First-principles data

Q: What does r2SCAN+U give for Li2CuO2 (C2/m)?
A: The E_hull is 27 meV/atom and the crystallographic density Dx is 4.00 g/cm^3.
As measured, Li2CuO2 (Immm) has a density of 3.68 g/cm³ (single crystal, X-ray diffraction).

Task: estimate the r²SCAN result for Sr3CrN4 (Pnma).
Answer: first-neighbor distance r(Cr–N) 1.73 angstrom and first-neighbor distance r(Sr–N) 2.52 angstrom

Q: What does r²SCAN give for Mo3Nb3W2 (Immm, no. 71)?
A: The unscreened Drude plasma energy is 7.46 eV, the lowest principal unscreened plasma frequency is 7.07 eV, the energy of the lowest-lying plasmon is 11.78 eV, the −ε1/ε2 at 633 nm is 0.14, the solar absorptance of an opaque sample is 33 % and the T_lum (film thickness 10 nm) is 16 %.

Q: What does r²SCAN give for Pb2VO2(SeO3)2Cl (P21)?
A: The elastic stiffness constant C11 is 56.5 GPa, the elastic stiffness constant C12 is 31.2 GPa, the elastic stiffness constant C13 is 25.5 GPa, the elastic stiffness constant C22 is 109 GPa, the elastic stiffness constant C23 is 22.3 GPa and the elastic stiffness constant C33 is 71.6 GPa.

Task: estimate the r2SCAN+rVV10 shifted to the HSE06 gap result for Br6Cs2ScTl (R-3, no. 148).
Answer: threshold energy for direct absorption of 1 per micrometer 4.02 eV, calculated energy difference ΔE (absorption onset minus band gap) 0.02 eV, threshold energy for direct absorption of 10 per micrometer 4.21 eV, direct contribution to the absorption coefficient at 589 nm 0.00 per μm and ideal PCE at 0.5 μm absorber thickness (direct transitions only) 0.0 %

Task: estimate the r²SCAN result for Ag4TeSe5 (I4/m).
Answer: resistivity × MFP, worst axis 22.8 ×10⁻¹⁶ Ω m²

Q: What does r²SCAN give for Au2SnY5 (I4/mcm, no. 140)?
A: The unscreened Drude plasma energy is 2.25 eV, the lowest principal unscreened plasma frequency is 2.02 eV, the energy of the lowest-lying plasmon is 12.43 eV, the −ε1/ε2 at 633 nm is 0.29, the solar absorptance of an opaque sample is 46 % and the T_lum (film thickness 10 nm) is 39 %.

Q: What does r²SCAN give for LaPt5Si2 (Immm, no. 71)?
A: The bare plasma frequency ωpl is 3.52 eV, the RMS Fermi velocity is 4.53 ×10⁵ m/s, the ρ0λ product is 20.0 ×10⁻¹⁶ Ω m², the lowest free-carrier plasma energy is 3.28 eV, the largest principal value of ωp is 3.93 eV and the resistivity scaling figure of merit ρλ for the best axis is 15.7 ×10⁻¹⁶ Ω m².

Q: What does r2SCAN+rVV10 give for Na3PaSn2Te6 (C2/m, no. 12)?
A: The formation energy is -0.85 eV per atom.

Task: estimate the HSE result for O4Rb4Th (C2/m, no. 12).
Answer: calculated band gap 2.32 eV

Task: estimate the r2SCAN with spin–orbit coupling result for Ni5Pt6Zn (Immm, no. 71).
Answer: MAE density 1.73 MJ/m³, MCA energy 0.35 meV per magnetic atom, μ₀H_a 9.4 T, magnetic hardness parameter κ 3.18, upper bound on (BH)_max 43 kJ/m³ and magnetic polarization J (spin only) 0.46 T

Q: What does r²SCAN give for CrMn2V6 (C2/m, no. 12)?
A: The bare plasma frequency ωpl is 3.90 eV, the RMS Fermi velocity is 2.84 ×10⁵ m/s, the ρ0λ product is 10.1 ×10⁻¹⁶ Ω m², the lowest free-carrier plasma energy is 2.73 eV, the largest principal value of ωp is 5.20 eV and the resistivity scaling figure of merit ρλ for the best axis is 5.73 ×10⁻¹⁶ Ω m².

Task: estimate the r2SCAN+rVV10 result for Br5Hg2Nb (I4mm, no. 107).
Answer: Hg 5d orbital occupancy per atom 10, DOS-weighted average of E − EF over occupied Hg 5d states -6.29 eV, Nb 4d orbital occupancy per atom 3.7, Br 4p orbital occupancy per atom 5.3 and DOS-weighted average of E − EF over occupied Br 4p states -3.80 eV

Q: What does r2SCAN+rVV10 give for Bi2Po2S (R-3m, no. 166)?
A: The electron effective mass is 0.06 m_0.

Q: What does r²SCAN give for AuHf2Nb2 (I4/mmm, no. 139)?
A: The Hf 5d orbital occupancy per atom is 3.0, the DOS-weighted average of E − EF over occupied Hf 5d states is -2.03 eV, the Nb 4d orbital occupancy per atom is 4.4, the DOS-weighted average of E − EF over occupied Nb 4d states is -1.62 eV, the Au 5d orbital occupancy per atom is 9.5 and the DOS-weighted average of E − EF over occupied Au 5d states is -5.57 eV.

Task: estimate the r2SCAN shifted to the HSE06 gap with spin–orbit coupling result for BiCuSe2 (Pnma, no. 62).
Answer: long-wavelength index of refraction 4.03, ε_inf 16.2, refractive index at a wavelength of 589 nm 4.04, birefringence in the long-wavelength limit 0.280, birefringence value (Δn) at λ = 589 nm 0.036 and threshold energy for direct absorption of 1 per micrometer 0.98 eV

Task: estimate the r2SCAN+U shifted to the HSE06 gap result for B4NiO10Y2 (P21/c, no. 14).
Answer: real part of the refractive index for E ∥ b at 589 nm 1.82, refractive index at 40° from [001] at a wavelength of 589 nm 1.83 and index of refraction at 589 nm along a principal axis tilted 41° from a 1.86

Task: estimate the r²SCAN result for Zr6O (P-31m).
Answer: bare plasma frequency ωpl 2.79 eV, RMS Fermi velocity 3.28 ×10⁵ m/s, ρ0λ product 21.7 ×10⁻¹⁶ Ω m², lowest free-carrier plasma energy 2.27 eV, largest principal value of ωp 3.62 eV and resistivity scaling figure of merit ρλ for the best axis 13.8 ×10⁻¹⁶ Ω m²

Task: estimate the r²SCAN result for AlTi4N2S (P-6m2).
Answer: average volume per atom 12.6 A^3/atom

Q: What does r2SCAN+rVV10 give for CeEuP2 (R-3m, no. 166)?
A: The formation energy is -1.59 eV per atom.

Task: estimate the r²SCAN result for InLaMgSr (P4mm, no. 99).
Answer: unscreened Drude plasma energy 2.74 eV, lowest principal unscreened plasma frequency 2.42 eV, energy of the lowest-lying plasmon 9.94 eV, −ε1/ε2 at 633 nm 0.34, solar absorptance of an opaque sample 40 % and T_lum (film thickness 10 nm) 29 %

Task: estimate the r²SCAN result for HfMnRuTa (P4mm, no. 99).
Answer: first-neighbor distance r(Ta–Mn) 2.64 angstrom, first-neighbor distance r(Ta–Ru) 2.73 angstrom and first-neighbor distance r(Hf–Mn) 2.74 angstrom

Task: estimate the r2SCAN+rVV10 shifted to the HSE06 gap result for Br6CuRbSc (P1, no. 1).
Answer: calculated energy difference ΔE (absorption onset minus band gap) 0.07 eV, threshold energy for direct absorption of 10 per micrometer 2.11 eV and ideal PCE at 0.5 μm absorber thickness (direct transitions only) 18.8 %

Task: estimate the r2SCAN+rVV10 result for Fr5PuO6 (C2/m).
Answer: first-neighbor distance r(Pu–O) 2.01 angstrom and first-neighbor distance r(Fr–O) 2.94 angstrom